First-principles data

r2SCAN gives Ru substituting for Hf (4-fold site) in Hf3Si2 in P4/mbm (1 in 24) a DOS near EF (about ±0.4 eV) of 0.584 states/eV per atom.
r2SCAN+SOC gives the neutral Pt vacancy (VPt) in MgPt6Pd in Fm-3m, No. 225 (32-atom simulation cell) a DOS near EF (about ±0.4 eV) of 0.951 states/eV per atom.
HSE06 gives a (110) thin film of Sr4ZnIn (about 8 Å thick, with cadmium in place of the outermost indium) a DOS near EF (about ±0.2 eV) of 0.783 states/eV per atom.
PBEsol+DMFT gives TiMnCoGe in F-43m a max. long-lived d moment (PM state) of 0.086 Bohr magnetons and a largest equal-time local magnetic moment of any d shell of 1.775 Bohr magnetons.
WC predicts that a (100)-oriented surface of Sr2Pt4Si3 in I-4m2, No. 119 (thickness t = 6.2 Å) has a workfunction of 3.48 eV.
HSE06 predicts that a (11-20)-oriented surface of Ti2PtCuAl2 in P-6m2, No. 187 (thickness t = 4.3 Å) has a DOS near EF (about ±0.2 eV) of 0.986 states/eV per atom.
HSE06 predicts that a neutral Rb-on-K antisite in RbK₂IrH₆ in Fm3̄m, no. 225 (supercell size: 30 atoms, reference: pure elements) has a defect formation energy of 0.05 eV.
r2SCAN+rVV10 gives the neutral N vacancy (VN) (site 4 of 5) in Ga3Al3N5P in Pm, No. 6 (24-atom simulation cell) a calculated ε(lowest unoccupied) − ε(highest occupied) of 0.000 eV.
r2SCAN predicts that a neutral Te antisite on the S site (TeS) in In2GeSTe2 in P3m1, No. 156 (24-atom simulation cell) has a DOS near EF (about ±0.4 eV) of 0.325 states/eV per atom.
r2SCAN+SOC predicts that Pb incorporated on the Sn sublattice (PbSn) (5-fold site) in Sr2Rh4Sn3Sb in C222, No. 21 (1-in-9 replacement) has a DOS near EF (about ±0.4 eV) of 0.531 states/eV per atom.
HSE06 predicts that the (110) surface of LaHfRh2 in P4/mmm (6.9 Å film) has a DOS near EF (about ±0.2 eV) of 0.612 states/eV per atom.
r2SCAN gives a (110)-oriented surface of MoFe4 in I4/m, No. 87 (thickness t = 18.0 Å) (remark: doubtful) a DOS near EF (about ±0.2 eV) of 0.592 states/eV per atom, a DOS spin polarization near EF of -6.02 % and a largest local magnetic moment (spin contribution) of 2.904 Bohr magnetons.
HSE12 gives a (11-20)-oriented surface of Cs5AuAs2 in R-3m, No. 166 (thickness t = 15.3 Å) a calculated band gap of 0.66 eV.
HSE06 predicts that Zn substituting for Pt (site 2 of 3) in CoPt5Ni4 in P4/mmm (20% Zn) has a DOS near EF (about ±0.4 eV) of 0.315 states/eV per atom, a DOS spin polarization near EF of -27.62 %, a cell spin magnetic moment of 7.827 Bohr magnetons and a largest local magnetic moment (spin contribution) of 2.471 Bohr magnetons.
HSE03 gives a neutral S antisite on the Se site (SSe) in ordered SnS0.5Se0.5 in R3m, No. 160 (28-atom simulation cell) a calculated width of the largest electronic gap close to EF of 0.510 eV and a calculated ε(lowest unoccupied) − ε(highest occupied) of 0.510 eV.
r2SCAN gives Rb2ZrBr3Cl3 in Fmm2, No. 42 (remark: doubtful) an average electron effective mass of 1.66 m_e.
r2SCAN gives Zr3Rh2NiGa3 in P-62m, No. 189 a unit-cell edge length a of 7.152 Å, a lattice parameter c of 3.343 Å, a crystal density of 8.379 g cm⁻³, an average nearest-neighbor distance ⟨dNN⟩ of 2.623 Å and a shortest interatomic distance d_min of 2.482 Å.
PBEsol gives Ca incorporated on the Ag sublattice (CaAg) in Ag3NO3Se in R3c, No. 161 (1-in-12 replacement) a substitution energy of -4.59 eV.
HISS predicts that H incorporated on the O sublattice (H(O)) (5-fold site) in perovskite lanthanum vanadium trioxide in Pnma, No. 62 (1-in-24 replacement) (remark: not the ground state) has a cell spin magnetic moment of 17 Bohr magnetons and a largest local magnetic moment (spin contribution) of 2.116 Bohr magnetons.
r2SCAN gives a neutral S vacancy (6-fold site) in LaScNiS3 in P21/m (24-atom cell) a maximum displacement of a host atom from its unrelaxed position of 0.550 Å.
HSE06+D3(BJ) gives a sheet of Pt3TeS5 in Cm (1 layer) a calculated band gap of 1.75 eV.
r2SCAN gives Co substituting for Pt in ZrPtIn in F-43m (1 in 8) a substitution energy of 2.29 eV.
HSE06 gives a neutral Sn antisite on the Au site (SnAu) in AuSnSb in F-43m, No. 216 (24 atoms per supercell, pure elements as reference) (remark: doubtful: it includes the strain energy of another functional's geometry) a defect formation energy of 0.96 eV.
MS-B86bl predicts that the (001) surface of In5Sn2 in C2/m (22.1 Å film) (remark: doubtful) has a DOS near EF (about ±0.2 eV) of 0.476 states/eV per atom.